Calculated properties

Within scalar-relativistic LDA, an isolated pair of neutral N and Zr atoms (lowest electronic state found, relative to the separate atoms) (remark: not checked against measurements) is found to have an energy relative to the separated atoms at R = 0.15 Å of 9273.3 eV, an energy relative to the separated atoms at R = 0.2 Å of 5425.2 eV, an energy relative to the separated atoms at R = 0.25 Å of 3488.1 eV, an energy relative to the separated atoms at R = 0.3 Å of 2305.2 eV, an energy relative to the separated atoms at R = 0.35 Å of 1570.1 eV and an energy relative to the separated atoms at R = 0.4 Å of 1103.0 eV.
the Mg–Ru pair (neutral atoms, isolated) (lowest state found, referenced to the free atoms) was studied in scalar-relativistic MP2 (remark: not checked against measurements), where its energy relative to the separated atoms at R = 0.7 Å equals 346.7 eV, its energy relative to the separated atoms at R = 0.8 Å equals 220.5 eV, its energy relative to the separated atoms at R = 0.9 Å equals 141.5 eV, its energy relative to the separated atoms at R = 1 Å equals 90.42 eV, its energy relative to the separated atoms at R = 1.1 Å equals 57.40 eV and its energy relative to the separated atoms at R = 1.2 Å equals 36.57 eV.
Within scalar-relativistic LDA, an isolated pair of neutral He and Cu atoms (lowest electronic state found, relative to the separate atoms) (remark: not checked against measurements) is found to have an energy relative to the separated atoms at R = 2 Å of 0.098 eV, an energy relative to the separated atoms at R = 2.2 Å of 0.053 eV, an energy relative to the separated atoms at R = 2.4 Å of 0.023 eV, an energy relative to the separated atoms at R = 2.6 Å of 0.004 eV and an energy relative to the separated atoms at R = 2.8 Å of -0.006 eV.
Within scalar-relativistic CCSD(T), an isolated pair of neutral C and Cr atoms (lowest electronic state found, relative to the separate atoms) (remark: not checked against measurements) is found to have an energy relative to the separated atoms at R = 1.4 Å of -1.861 eV.
Within scalar-relativistic r2SCAN, an isolated pair of neutral Li and Na atoms (lowest electronic state found, relative to the separate atoms) (remark: not checked against measurements) is found to have an energy relative to the separated atoms at R = 1.2 Å of 5.785 eV, an energy relative to the separated atoms at R = 1.3 Å of 4.236 eV, an energy relative to the separated atoms at R = 1.4 Å of 3.179 eV, an energy relative to the separated atoms at R = 1.5 Å of 2.411 eV, an energy relative to the separated atoms at R = 1.6 Å of 1.819 eV and an energy relative to the separated atoms at R = 1.8 Å of 0.940 eV.
the S–W pair (neutral atoms, isolated) (lowest state found, referenced to the free atoms) was studied in scalar-relativistic ωB97M-V (remark: not checked against measurements; lacks spin-orbit coupling, which matters here), where its energy relative to the separated atoms at R = 1.5 Å equals 8.191 eV, its energy relative to the separated atoms at R = 1.6 Å equals 2.562 eV, its energy relative to the separated atoms at R = 1.8 Å equals -3.113 eV and its energy relative to the separated atoms at R = 2 Å equals -4.681 eV.
Within scalar-relativistic r2SCAN, a pair of neutral F atoms in vacuum (lowest state found, referenced to the free atoms) (remark: not checked against measurements) is found to have an energy relative to the separated atoms at R = 0.7 Å of 56.52 eV, an energy relative to the separated atoms at R = 0.8 Å of 28.64 eV, an energy relative to the separated atoms at R = 0.9 Å of 13.72 eV, an energy relative to the separated atoms at R = 1 Å of 5.740 eV, an energy relative to the separated atoms at R = 1.1 Å of 1.536 eV and an energy relative to the separated atoms at R = 1.2 Å of -0.565 eV.
an isolated pair of neutral K and Zr atoms (lowest electronic state found, relative to the separate atoms) was studied in scalar-relativistic CCSD(T) (remark: not checked against measurements), where its energy relative to the separated atoms at R = 0.4 Å equals 2640.3 eV, its energy relative to the separated atoms at R = 0.45 Å equals 1876.6 eV, its energy relative to the separated atoms at R = 0.5 Å equals 1377.8 eV, its energy relative to the separated atoms at R = 0.6 Å equals 805.2 eV, its energy relative to the separated atoms at R = 0.7 Å equals 502.1 eV and its energy relative to the separated atoms at R = 0.8 Å equals 321.0 eV.
Within scalar-relativistic MP2, an isolated pair of neutral Fe and Sn atoms (lowest electronic state found, relative to the separate atoms) (remark: not checked against measurements; less sure, as one determinant describes the pair poorly) is found to have an energy relative to the separated atoms at R = 0.9 Å of 243.8 eV, an energy relative to the separated atoms at R = 1.2 Å of 65.64 eV, an energy relative to the separated atoms at R = 1.3 Å of 39.87 eV, an energy relative to the separated atoms at R = 1.5 Å of 17.23 eV and an energy relative to the separated atoms at R = 1.8 Å of 3.862 eV.
Within scalar-relativistic r2SCAN, the Zn–Sb pair (neutral atoms, isolated) (lowest state found, referenced to the free atoms) (remark: not checked against measurements) is found to have an energy relative to the separated atoms at R = 0.7 Å of 716.7 eV, an energy relative to the separated atoms at R = 0.8 Å of 441.2 eV, an energy relative to the separated atoms at R = 0.9 Å of 273.2 eV, an energy relative to the separated atoms at R = 1 Å of 168.0 eV, an energy relative to the separated atoms at R = 1.1 Å of 104.6 eV and an energy relative to the separated atoms at R = 1.2 Å of 66.30 eV.
Within scalar-relativistic LDA, an isolated pair of neutral Rb and Ag atoms (lowest electronic state found, relative to the separate atoms) (remark: not checked against measurements) is found to have an energy relative to the separated atoms at R = 0.7 Å of 860.5 eV, an energy relative to the separated atoms at R = 0.8 Å of 524.6 eV, an energy relative to the separated atoms at R = 0.9 Å of 318.2 eV, an energy relative to the separated atoms at R = 1 Å of 195.8 eV, an energy relative to the separated atoms at R = 1.1 Å of 123.3 eV and an energy relative to the separated atoms at R = 1.2 Å of 79.24 eV.
Within scalar-relativistic LDA, an isolated pair of neutral H and Mn atoms (lowest electronic state found, relative to the separate atoms) (remark: not checked against measurements) is found to have an energy relative to the separated atoms at R = 0.6 Å of 34.90 eV, an energy relative to the separated atoms at R = 0.7 Å of 19.77 eV, an energy relative to the separated atoms at R = 0.8 Å of 11.09 eV, an energy relative to the separated atoms at R = 0.9 Å of 5.794 eV, an energy relative to the separated atoms at R = 1 Å of 2.455 eV and an energy relative to the separated atoms at R = 1.1 Å of 0.344 eV.